HSE06 + SOC run on Ga2Zn3CdAg2S8 in P1, #1, holes in the valence band finished: Seebeck coefficient at 900 K and a carrier concentration of 1e+18 cm⁻³ = 734 μV/K, Seebeck coefficient at 900 K and a carrier concentration of 1e+19 cm⁻³ = 536 μV/K, Seebeck coefficient at 900 K and a carrier concentration of 1e+20 cm⁻³ = 340 μV/K, Seebeck coefficient at 900 K and a carrier concentration of 1e+21 cm⁻³ = 158 μV/K
HSE06 + SOC run on Rh2BaGe2 in I4/mmm, #139, electron carriers finished: Seebeck coefficient at 900 K and a carrier concentration of 1e+18 cm⁻³ = 1 μV/K, Seebeck coefficient at 900 K and a carrier concentration of 1e+19 cm⁻³ = 1 μV/K, Seebeck coefficient at 900 K and a carrier concentration of 1e+20 cm⁻³ = 1 μV/K, Seebeck coefficient at 900 K and a carrier concentration of 1e+21 cm⁻³ = -4 μV/K
r²SCAN run on Al3LaCaO7 in P2_1, #4 finished: Kurtz–Perry effective second-harmonic generation coefficient d_KP = 0.33 pm/V, largest nonlinear optical coefficient d with fundamental and second harmonic polarised in the same direction = 0.43 pm/V, Miller's delta = 0.034 pm/V
r2SCAN + SOC run on Al2BiSe4 in P4/nnc, #126, holes in the valence band finished: Seebeck coefficient at 300 K and a carrier concentration of 1e+18 cm⁻³ = 713 μV/K, Seebeck coefficient at 300 K and a carrier concentration of 1e+19 cm⁻³ = 515 μV/K, Seebeck coefficient at 300 K and a carrier concentration of 1e+20 cm⁻³ = 318 μV/K, Seebeck coefficient at 300 K and a carrier concentration of 1e+21 cm⁻³ = 128 μV/K
r²SCAN run on SrSiP2 in C2/c, #15 (remark: has imaginary modes; without LO-TO splitting) finished: highest optical phonon frequency at Γ = 516 1/cm
r²SCAN run on Hf3SiO8 in I-42m, #121 finished: mean atomic volume = 10.6 Å³/atom
r2SCAN+rVV10 run on TeSeO in P21/m finished: energy above the convex hull = 82 meV per atom, cohesive energy (E_coh) = 3.17 eV per atom, mass density = 5.98 g/cc, spin-orbit-corrected formation energy per atom = -0.472 eV per atom
r²SCAN run on monoclinic zirconia in P2_1/c, #14 (remark: without LO-TO splitting) finished: highest optical phonon frequency at Γ = 748 1/cm [measured: highest zone-centre phonon = 757 cm⁻¹ (monoclinic, highest Raman-active mode, Raman spectroscopy)]
r²SCAN run on Ta6S in P-1, at 600 K finished: upper cut-off frequency enclosing 50% of the integrated spectral thermal conductivity κ(ω) = 51 1/cm, upper cut-off frequency enclosing 90% of the integrated spectral thermal conductivity κ(ω) = 134 1/cm
r2SCAN+U run on wolframite nickel tungstate, temp. 600 K finished: third- to second-order force ratio F_3/F_2 in percent at classical thermal displacements = 20, four-phonon percentage of the total scattering rate of heat-carrying phonons = 7, coherence contribution to lattice thermal conductivity in percent = 11
r²SCAN run on quadruple perovskite Sn4Cu3SrO12 (remark: without LO-TO splitting) finished: highest optical phonon frequency at Γ = 677 1/cm
HSE06 + SOC run on Y3MgAlS7 in P63, electrons finished: Seebeck coefficient at 900 K and a carrier concentration of 1e+18 cm⁻³ = -746 μV/K, Seebeck coefficient at 900 K and a carrier concentration of 1e+19 cm⁻³ = -548 μV/K, Seebeck coefficient at 900 K and a carrier concentration of 1e+20 cm⁻³ = -349 μV/K, Seebeck coefficient at 900 K and a carrier concentration of 1e+21 cm⁻³ = -150 μV/K
r²SCAN run on Ba2Mg3F10 in C2/m (remark: without LO-TO splitting) finished: highest optical phonon frequency at Γ = 537 1/cm
r2SCAN+U run on FeYSr3O6 in R-3c, #167 finished: phonon contribution to the Helmholtz free energy (T = 50 K) = 51 meV per atom, phonon contribution to the Helmholtz free energy (T = 100 K) = 49 meV per atom, phonon contribution to the Helmholtz free energy (T = 200 K) = 38 meV per atom, phonon contribution to the Helmholtz free energy (T = 298 K) = 18 meV per atom, phonon contribution to the Helmholtz free energy (T = 600 K) = -83 meV per atom, phonon contribution to the Helmholtz free energy (T = 1000 K) = -273 meV per atom
r2SCAN+rVV10 run on Bi2Se3 (bismuth selenide) in P-3m1, #164, temp. 300 K finished: lattice component of thermal conductivity (κ_l) = 2.2 W/mK, lattice thermal conductivity without isotope scattering = 2.2 W/mK, lattice thermal conductivity at a grain size of 100 nm = 1.5 W/mK, lattice thermal diffusivity = 1.6 mm²/s, isochoric volumetric heat capacity = 1.37 MJ/(m³ K), heat-capacity-weighted anharmonic linewidth-to-frequency ratio in percent = 3.7 [measured: Bi2Se3 (R-3m): thermal conductivity = 2.4 W/(m K) (298 K)]
r2SCAN+rVV10 run on ordered Mg0.25Hg0.75S in P-43m, #215 finished: average vibrational frequency of the magnesium atoms = 255 1/cm, average vibrational frequency of the mercury atoms = 55 1/cm, average vibrational frequency of the sulfur atoms = 241 1/cm